DFT-r2SCAN run on K3SiTe3 (C2/m, #12), neutral V_{Si} center, periodic cell with 28 atoms finished: computed widest band gap in the vicinity of the Fermi level = 1.107 eV, computed energy of the lowest unoccupied state relative to the highest occupied state = 1.107 eV
DFT-HSE06 run on Eu2H3Cl (P-3m1, #164), neutral V_{Cl} center, periodic cell with 24 atoms finished: computed widest band gap in the vicinity of the Fermi level = 0.222 eV, computed energy of the lowest unoccupied state relative to the highest occupied state = 0.077 eV, net magnetic moment of the simulation cell (spin only) = 57 μ_B, maximum atom-resolved spin moment = 6.727 μ_B
optPBE-vdW run on K2CdGeSe4 (I-42m, #121) finished: computed minimum vertical band gap = 1.946 eV
rev-vdW-DF2 run on (001)-oriented Ta4Pd surface (Fmmm, #69), t_film = 11.1 Å (remark: doubtful: it includes the strain energy of another functional's geometry) finished: surface energy = 2.7 J m-2
HISS run on Mg2CuGaS4 (I-42m, #121) finished: computed widest band gap in the vicinity of the Fermi level = 3.673 eV, computed energy of the lowest unoccupied state relative to the highest occupied state = 3.673 eV
DFT-r2SCAN run on Nb2V3W3 (Cmmm, #65) finished: electronic density of states near the Fermi level (within about 0.4 eV) = 1.054 states/eV per atom, G_Hill = 48.08 GPa, Young's modulus (Voigt–Reuss–Hill average) = 134.8 GPa, V5W3–Nb5W3 mixing energy (Cmmm endmembers as reference) = 41.00 meV per atom, Poisson's ratio (Voigt–Reuss–Hill average) = 0.402, longitudinal sound speed in the polycrystalline material = 4.941 km s⁻¹
DFT-r2SCAN run on Fe5Al2Si (Fmmm, #69), Ga_{Al} center, 1 of 8 replaced (remark: doubtful: the cells may be in different spin or electronic states, so their differences needn't come from the stated change) finished: electronic density of states near the Fermi level (within about 0.4 eV) = 0.595 states/eV per atom, net magnetic moment of the simulation cell (spin only) = 0.003 μ_B, maximum atom-resolved spin moment = 2.610 μ_B
DFT-HSE06 run on CaPtP (P2_13, #198), neutral V_{P} center, periodic cell with 24 atoms (remark: doubtful: the average over energy may be far from the value at the Fermi level itself, and can even change the other way) finished: electronic density of states near the Fermi level (within about 0.4 eV) = 0.362 states/eV per atom
DFT-PBEsol run on Fe14CoSi (Cmmm, #65), neutral V_{Fe} center (site 1 of 6), periodic cell with 32 atoms finished: electronic density of states near the Fermi level (within about 0.4 eV) = 0.980 states/eV per atom, spin polarization ratio near the Fermi energy = 3.10 %, net magnetic moment of the simulation cell (spin only) = 61.18 μ_B, maximum atom-resolved spin moment = 2.416 μ_B
DFT-r2SCAN run on K3Ir2O6 (R-3, #148), Na_{K} center, 1 of 12 replaced finished: a = 10.74 angstrom, lattice parameter c = 10.59 angstrom, ⟨dNN⟩ (dopant site, 6-fold coordination) = 2.617 angstrom, ΔV_atom/V_atom = -1.355 %
DFT-r2SCAN run on Y5Ru2O12 (C2/m) finished: maximum atom-resolved spin moment = 1.520 μ_B
DFT-r2SCAN run on (010)-oriented Rb2AgNbS4 surface (Fddd, #70), t_film = 10.1 Å finished: ionization potential (IP) = 5.0 eV
DFT-PBEsol run on La6Bi2AsTe3 (P-1, #2) finished: electronic density of states near the Fermi level (within about 0.4 eV) = 0.464 states/eV per atom
DFT-r2SCAN run on Zr3Co8Ni (Cm, #8), neutral Zr_{Co} center (site 1 of 4), periodic cell with 36 atoms finished: electronic density of states near the Fermi level (within about 0.4 eV) = 0.935 states/eV per atom, spin polarization ratio near the Fermi energy = -41.70 %, net magnetic moment of the simulation cell (spin only) = 27.06 μ_B, maximum atom-resolved spin moment = 1.671 μ_B
DFT-HSE06 run on ordered PtSe1.5Te0.5 (C2/m, #12), 2D sheet, 1 layer thick (remark: doubtful: this k-mesh is coarse for a metal) finished: ionization potential (IP) = 5.6 eV
DFT-PBEsol run on Co2Ni3Cu (P-3m1), (0001) surface, 6.1 Å film (remark: doubtful) finished: spin polarization ratio near the Fermi energy = -69.78 %
DFT-r2SCAN run on La2Pd4Al3Si (P-4m2, #115) finished: a = 4.391 angstrom, lattice parameter c = 10.05 angstrom
PBEsol+D3(BJ) run on (11-20)-oriented ordered Rb2S0.5Se0.5 surface (R-3m, #166), t_film = 8.3 Å (remark: doubtful: it includes the strain energy of another functional's geometry) finished: surface energy = 0.4 J m-2
DFT-PBEsol run on HfSc3Ge4Sb4 (I4mm, #107) (remark: doubtful) finished: electronic density of states near the Fermi level (within about 0.4 eV) = 0.548 states/eV per atom
HISS run on (101)-oriented MgIn2Po4 surface (I-42m, #121), t_film = 5.7 Å finished: computed minimum vertical band gap = 2.127 eV
DFT-PBEsol run on bcc gold, Cr_{Au} center, x_Cr = 6.25% finished: electronic density of states near the Fermi level (within about 0.4 eV) = 0.349 states/eV per atom, spin polarization ratio near the Fermi energy = 26.89 %, net magnetic moment of the simulation cell (spin only) = 4.056 μ_B, maximum atom-resolved spin moment = 3.636 μ_B
GAM run on Na2LiAu3 (P6_3/mmc, #194), Mg_{Na} center, 1 of 12 replaced finished: energy of substitution = 0.4 eV
HISS run on Al12Si (Im-3, #204) finished: computed energy band gap = 0.0 eV
DFT-PBEsol run on (111)-oriented Y6Al2O surface (Fm-3m, #225), t_film = 10.9 Å finished: surface energy = 1.2 J m-2